First-principles data

Compound	Symmetry	Case	Method	Remark	Result
CdMgTe2	Pmmm	on the lattice of CdMnTe2	TPSS	doubtful	density of states N(E) averaged over approximately EF ± 0.4 eV 0.180 states/eV per atom
ordered NbSnS₂.₅Se₁.₅	Cm	-	revTPSS	doubtful: the average over energy may be far from the value at the Fermi level itself, and can even change the other way	density of states N(E) averaged over approximately EF ± 0.4 eV 0.352 states/eV per atom
NbWMo2Se8	Pmm2	+3% biaxial strain in the (010) plane	LDA	doubtful	density of states N(E) averaged over approximately EF ± 0.4 eV 0.266 states/eV per atom
Nb2C	Pnma	+1.6% uniaxial strain along [010]	GGA-PBEsol	-	density of states N(E) averaged over approximately EF ± 0.4 eV 0.483 states/eV per atom; E_strain 3.696 meV per atom; stress along the uniaxial loading direction (positive for tension) 5.392 GPa
Pt3Ir5Si8	Cm	-	r²SCAN	-	density of states N(E) averaged over approximately EF ± 0.4 eV 0.162 states/eV per atom
HfZr5N6	P-6m2	+2% biaxial strain in the (10-10) plane	WC	-	density of states N(E) averaged over approximately EF ± 0.4 eV 0.304 states/eV per atom
WMo7N8	P3m1	-4.5% biaxial strain in the (0001) plane	AM05	-	density of states N(E) averaged over approximately EF ± 0.4 eV 0.505 states/eV per atom
GeC11	P-6m2	-	r2SCAN+rVV10	-	density of states N(E) averaged over approximately EF ± 0.4 eV 0.037 states/eV per atom
AsGa₃N₂	P3m1	-	GGA-PBE	-	density of states N(E) averaged over approximately EF ± 0.4 eV 0.115 states/eV per atom
B₆La₃Ru₈	Fmmm	-	GGA-PBE	-	density of states N(E) averaged over approximately EF ± 0.4 eV 0.704 states/eV per atom
ClIO₈Pd	R3	-	rVV10	doubtful	density of states N(E) averaged over approximately EF ± 0.4 eV 0.477 states/eV per atom
InB5N6	P3m1	-	r²SCAN	-	density of states N(E) averaged over approximately EF ± 0.4 eV 0.132 states/eV per atom
TaWMo2Se8	Pmm2	+2.25% shear strain between [100] and [001]	LDA	doubtful	density of states N(E) averaged over approximately EF ± 0.4 eV 0.269 states/eV per atom
Be₁₂Mn	I4/mmm	on the lattice of Be12Ti	GGA-PBEsol	-	density of states N(E) averaged over approximately EF ± 0.4 eV 0.201 states/eV per atom; DOS spin polarization near EF -21.93 %; maximum spin magnetic moment on a single atom 2.064 μ_B
S₈TiVW₂	Cmm2	-	r²SCAN	-	density of states N(E) averaged over approximately EF ± 0.4 eV 0.518 states/eV per atom
HfVO4	Pc	-	GGA-PBE	doubtful	density of states N(E) averaged over approximately EF ± 0.4 eV 0.419 states/eV per atom; DOS spin polarization near EF 97.58 %
CrWN2	P-62m	-	rSCAN	-	density of states N(E) averaged over approximately EF ± 0.4 eV 0.326 states/eV per atom; DOS spin polarization near EF 63.44 %; maximum spin magnetic moment on a single atom 2.260 μ_B
HfTi5C3N3	Pm	+4.5% shear strain between [001] and [010]	WC	-	density of states N(E) averaged over approximately EF ± 0.4 eV 0.309 states/eV per atom; E_strain 13.31 meV per atom; shearing stress (τ) 9.451 GPa
Si₈TaW₂Zr	C222	-3% uniaxial strain along [100], other dimensions held	GGA-PBEsol	-	density of states N(E) averaged over approximately EF ± 0.4 eV 0.366 states/eV per atom; E_strain 10.15 meV per atom; stress along the uniaxial loading direction (positive for tension) -7.829 GPa
TaNbC2	P-6	-2% biaxial strain in the (10-10) plane	GGA-PBE	-	density of states N(E) averaged over approximately EF ± 0.4 eV 0.584 states/eV per atom
C₃Ta₂Zr	P3̄m1	-	WC+SOC	-	density of states N(E) averaged over approximately EF ± 0.4 eV 0.298 states/eV per atom
Cd₅Pt₅Sr₂	P6̄m2	-	GGA-PBEsol	-	density of states N(E) averaged over approximately EF ± 0.4 eV 0.412 states/eV per atom
YbC6	P63/mmc	-	r²SCAN	-	density of states N(E) averaged over approximately EF ± 0.4 eV 0.305 states/eV per atom
Cl₆PbZr	Pmma	-	rVV10	doubtful	density of states N(E) averaged over approximately EF ± 0.4 eV 0.323 states/eV per atom
B₄Rh₅	P6₃/mmc	-1.5% uniaxial strain along [11-20]	GGA-PBE	doubtful	density of states N(E) averaged over approximately EF ± 0.4 eV 0.330 states/eV per atom
WMoN2	P3m1	-	GGA-PBEsol	-	density of states N(E) averaged over approximately EF ± 0.4 eV 0.460 states/eV per atom; ΔE relative to the P6̄m2 ordered structure (12% unlike pairs) -1.296 meV per atom
Ca3FeN3	P63/m	+1% biaxial strain in the (0001) plane, other dimensions held	AM05	-	density of states N(E) averaged over approximately EF ± 0.4 eV 0.328 states/eV per atom; maximum spin magnetic moment on a single atom 1.737 μ_B
Co₇Mo₃Nb₂W	R3m	-	r²SCAN	-	density of states N(E) averaged over approximately EF ± 0.4 eV 1.014 states/eV per atom; DOS spin polarization near EF -23.93 %; maximum spin magnetic moment on a single atom 1.905 μ_B
O₇Ru₂Sr₃	I4/mmm	+2% uniaxial strain along [100]	GGA-PBE	-	density of states N(E) averaged over approximately EF ± 0.4 eV 0.383 states/eV per atom; DOS spin polarization near EF -27.14 %; maximum spin magnetic moment on a single atom 1.090 μ_B; stress along the uniaxial loading direction (positive for tension) 4.389 GPa
Ge₂LaMn₂	I4/mmm	no spin	r²SCAN	-	density of states N(E) averaged over approximately EF ± 0.4 eV 1.314 states/eV per atom
Ge5Sn	P2/m	+2.4% biaxial strain in the (001) plane, other dimensions held	GGA-PBEsol	-	density of states N(E) averaged over approximately EF ± 0.4 eV 0.089 states/eV per atom; E_strain 12.49 meV per atom; mean biaxial stress (tension positive) 3.264 GPa
Ni₃P₈Ti₄	P4̄m2	-	r²SCAN	-	density of states N(E) averaged over approximately EF ± 0.4 eV 0.425 states/eV per atom